Computed values

We ran HSE06 at r2SCAN's lattice on the C_{Al}–La_{Al} complex in alpha-alumina (charge 0, C1 symmetry, local vibrational mode: the highest of 3) (remark: its lab check passed, but had no case like this) and found that its wave number within the harmonic approximation is 1345 1/cm.

When a Zn atom (bonded to 3 O; 3.65 Å from the defect) at an O vacancy (charge +2; the missing O was bonded to 2 Ga and 1 Zn; nearest metals Ga at 1.4 Å, Zn at 2.2 Å, Ga at 2.5 Å, Zn at 2.7 Å and Zn at 2.8 Å) in amorphous In-Ga-Zn oxide (In:Ga:Zn = 2:1:3) is calculated with r2SCAN meta-GGA (remark: such values missed their lab check; a learned potential made the glass; includes a lasting rearrangement of the glass), the C_Q (e²qQ/h) of ⁶⁷Zn is 53.7 MHz and the electric field gradient asymmetry parameter is 0.37.

We ran r2SCAN ΔSCF on r2SCAN+rVV10 geometries on a surface Si atom (bonded to 2 Si and Ge, and to O of the adsorbate; 2.8 Å below the adsorbate-free surface's top heavy atom) beside adsorbed atomic O on (100) surface of Si0.5Ge0.5 with each dimer capped by OH at silicon and H at germanium, the groups alternating sides along the row (at a coverage of 0.82/nm²) (remark: one random arrangement of the alloy; a bond of the surface opens) and found that its Si 2p3/2 core ionization energy (relative to the vacuum level of the surface with no adsorbate, calibrated using one experimental peak) is 104.49 eV, its Si 2p3/2 core-level shift with respect to the substrate line is 0.85 eV, its Si 2p3/2 core-level shift excluding final-state screening, relative to the same line of the substrate is 0.48 eV and its final-state contribution to the Si 2p3/2 core-level shift relative to the substrate peak is 0.37 eV.

We ran r2SCAN+rVV10 on the etch step (*Br)3(*O)2(*OH)2La → the surface without it + LaBr3(g) (LaBr3 leaving; once the site has reacted with 3 HBr) on bare hexagonal La2O3(0001) (1.20 nm² cell) (remark: other bonds change too) and found that its ΔE_ZPE for the reaction to the separated products is -0.10 eV.

When the etch step (*Ge)(*GeH)2GeBr + Br2(g) → (*GeH)2GeBr2 + *GeBr (Br2 breaking the Ge-Ge back bond) on Ge(110), with one H on each top Ge atom (1.36 nm² cell) is calculated with r2SCAN+rVV10, the length of the new Ge-Br bond in the product (shorter of two) is 2.36 Å and the length of the new Ge-Br bond in the product (longer of two) is 2.37 Å.

We ran r2SCAN+rVV10 on a coherent, periodic multilayer of rock-salt-type MgO and ZnO with layers parallel to (001) (fully relaxed P4/mmm cell, repeat of 1 + 1 cation layers) (remark: not checked against measurements) and found that its effective coordination number (ECN) of zinc is 6, its maximum atomic displacement of Zn relative to its ideal position is 0.00 angstrom and its maximum atomic displacement of O relative to its ideal position is 0.00 angstrom.

When the Sn_{Hf}–Ta_{Hf} complex in monoclinic hafnium oxide (net spin moment: 1 μB for charge -2, 2 μB for charge -3) is calculated with HISS (remark: the pair isn't bound at some charges; such values missed their lab check), the structural relaxation energy of the q = -2 state from the atomic positions of the q = -3 state is 0.93 eV, the S_HR in charge state -2, from the geometry of charge state -3 is 17, the effective mode energy in charge state -2, one-dimensional -2/-3 configuration coordinate is 46 meV, the structural relaxation energy of the q = -3 state from the atomic positions of the q = -2 state is 0.86 eV, the S_HR in charge state -3, from the geometry of charge state -2 is 17 and the effective mode energy in charge state -3, one-dimensional -2/-3 configuration coordinate is 44 meV.

When the Cu(acac)2* → Cu(acac)* + acac* step on θ-phase CuAl2(001), Al-terminated, bearing 5.5 adsorbed C2H5 per nm² (1.83 nm² cell, acac: acetylacetonate) is calculated with harmonic transition-state theory on rev-vdW-DF2 (remark: this method missed its lab check on clean surfaces' barriers; the surface itself rearranges; the layer rearranges into a higher form than its reference, and a lower one may exist; an adsorbed state may be short-lived; it may split as it lands; may be too fast, as any rise to the separated fragments isn't counted), the log10 of the rate constant of the forward reaction in s⁻¹ at 200 °C is 12.8, the log10 of the rate constant of the forward reaction in s⁻¹ at 300 °C is 13.0 and the log10 of the rate constant of the forward reaction in s⁻¹ at 400 °C is 13.1.

When a C atom (bonded to 3 H and N; one of 2 alike) of intact adsorbed (3-dimethylaminopropyl)dimethylindium on bare Cu(111) (coverage 1.14 per nm²) is calculated with RPBE ΔSCF on r2SCAN+rVV10 geometries (remark: its lab check passed, but had no case like this; partly dissociated, with a bond stretched by over 18%; at best metastable, as a reacted form is lower), the binding energy of the C 1s photoemission line (zero at the Fermi level, calibrated using one measured line) is 285.27 eV.

We ran r2SCAN+rVV10 with HSE06 band edges on Sb_{Cd} in ordered Mg0.75Cd0.25Te (P-43m, no. 215) (chemically ordered alloy) (remark: a charge may not be stable) and found that its most positive thermodynamically stable charge state is 2 e.

We ran LAK on r2SCAN geometries on a Ga atom (bonded to 6 O; 3.53 Å from the defect) at an O vacancy holding one H (charge +1; as H on metal; the missing O was bonded to 3 Ga; nearest metals Ga at 1.6 Å, Ga at 2.8 Å, Ga at 3.0 Å, Ga at 3.1 Å and Ga at 3.3 Å) in glassy Ga2O3 (remark: such values missed their lab check; a learned potential made the glass) and found that its ⁷¹Ga quadrupole coupling C_Q (eQV_zz/h) is -22.5 MHz.

We ran RPBE//rev-vdW-DF2 on NiCl2* + B* → NiCl* + BCl* on Ni(111) (remark: the saddle is only one stage's, and another may be higher; a lower path, on which other bonds change too, may exist; DFT didn't follow the whole path) and found that its E_a relative to separately adsorbed reactants is 0.41 eV.

We ran DD-r2SCAN on Bi on Si's site next to interstitial Si in diamond cubic Si (Fd-3m) (net spin 1 μB at charge +2 and 0 μB at charge +1, in a metastable form at charge +2) (remark: one charge is never the lowest (negative U); the pair isn't bound at some charges; the carrier changes its orbital on the way; one vibration describes it poorly; such barriers missed their lab check, and real ones can be far lower) and found that its classical barrier to hole trapping by the defect in charge state +1, from configuration-coordinate curves is 0.07 eV.

We ran RPBE at r2SCAN's lattice on the Al_{Zn}–Cu_{Zn} complex in wurtzite zinc oxide (charge +1, Cs symmetry, local vibrational mode: the highest of 7, mainly a stretch of O-Al) (remark: its lab check passed, but had no case like this) and found that its wave number within the harmonic approximation is 714 1/cm.

When the Be_{C}–H_{i} complex in cubic diamond (carbon) (charge -1, atom: Be with 1 H at 1.22 Å and 4 C at 1.59 to 1.87 Å, part of the defect) is calculated with r2SCAN ΔSCF (remark: such values missed their lab check, which had only other elements; one k-point can split like atoms by about 0.3 eV), the Be 1s BE shift referenced to the beryllium-on-carbon defect with charge -2 is 2.65 eV.

We ran PBE0-D3(BJ)/SMD//B3LYP-D4 with no outer waters on the ligand exchange [Ca(H2O)9]²⁺ + SO4²⁻ ⇄ [Ca(SO4)(H2O)7]⁰ + 2 H2O in aqueous medium (ligand, in any protonation state: sulfate) (remark: the same calculation in ωB97M-V/SMD missed its lab check; the method's mean absolute error on like measurements is 10.0 log units) and found that its log K for binding at 25 °C is 10.8.

We ran DD-PBE0 on HSE06 geometries on the Ca_{Ga}–Zn_{Ga} complex in hexagonal gallium nitride (charge -1, spin 1/2, about Cs symmetry, nucleus: Ca with 4 N at 2.21 to 2.26 Å, part of the defect, 2.23 Å from the atom with the most spin) and found that its ⁴³Ca quadrupolar coupling constant C_Q is -2.49 MHz and its site spin magnetisation (Voronoi-cell integration) is 0.041 electrons.

When SiH3 adsorbed on Mo(321) precovered with 6.3 I per nm² (1.11 nm² cell) is calculated with r2SCAN+rVV10//rev-vdW-DF2 (remark: the same calculation in rev-vdW-DF2 missed its lab check on clean surfaces), the formation energy relative to SiH4(g) and H2(g) is -1.84 eV and the adsorption energy penalty vs. the clean surface (positive = weaker binding) is 0.89 eV.

When a Cl atom (bonded to Hf; Cl-Hf 2.40 Å; one of 2 alike) of intact adsorbed HfCl4 on amorphous SiO2 terminated with 2.1 OSiMe3 and 2.1 OH per nm² (at a coverage of 0.69/nm²) is calculated with HSE06 ΔSCF on r2SCAN+rVV10 geometries (remark: its lab check passed, but had no case like this; one small patch, and a learned potential made the glass; the surface is metastable, as it has a lower form), the Cl 2p3/2 core ionization energy (relative to the vacuum level of the surface with no adsorbate, calibrated using one experimental peak) is 203.14 eV.

We ran HSE06 on r2SCAN geometries on an O atom (bonded to 1 Ga and 2 Zn at 1.83 to 1.95 Å) in amorphous Ga-Zn oxide (Ga:Zn = 1:2) (defect-free, quenched sample 6) (remark: such values missed their lab check; a learned potential made the glass; the sign means little, as η is near 1) and found that its C_Q(¹⁷O) is 4.55 MHz.

We ran PBEsol on HSE06 geometries on the Ga_{Zr}–N_{O} complex in monoclinic zirconia (charge +1, spin 1/2, on the O site with 3 Zr at a mean 2.09 Å, about C1 symmetry, nucleus: Ga with 4 O at 1.85 to 2.17 Å and 1 N at 1.93 Å, part of the defect, 1.93 Å from the atom with the most spin) (remark: this charge is never the stable one; the isotropic part lacks core polarization) and found that its ⁶⁹Ga isotropic hyperfine coupling is -107 MHz and its Ga-69 dipolar hyperfine constant A_dip (A∥ = A_iso + 2A_dip) is 2.10 MHz.

We ran r2SCAN+rVV10 on r2SCAN geometries on an extra Ir atom in amorphous SiO2 of ordinary density, built by bond switching (mean over cells' lowest sites) (remark: not checked against measurements; the glass is a bond-switching model; inside a band) and found that its (3+/2+) CTL above the VBM is -1.07 eV.

When the protolytic elimination of HCl from WCl3F2 + HF to form WCl2F3 in the gas phase is calculated with CCSD(T)//ωB97X-D3(BJ) (remark: the same calculation in ωB97M-V missed its lab check on activation energies; the saddle lies below the separated products; strong spin-orbit coupling is left out; its basis overbinds saddles with such heavy atoms, so the barrier is probably too low), the enthalpy of activation at 298 K (doublet pathway, from separated reactants) is -18.9 kJ/mol.

When H transfer to the surface (SiH3CH3* → SiH2CH3* + H*) on the Si-terminated (112) slab of tetragonal WSi2 with a preadsorbed Br layer of 6.4 atoms nm⁻² (simulation cell of 1.24 nm² in the surface plane) is calculated with rev-vdW-DF2 (remark: this method missed its lab check on clean surfaces' barriers; the layer has a lower arrangement that the search missed; the surface itself rearranges; it binds differently on the clean surface), the transition-state destabilization relative to the clean surface, both energies referenced to the gas (positive = less stable) is 0.52 eV.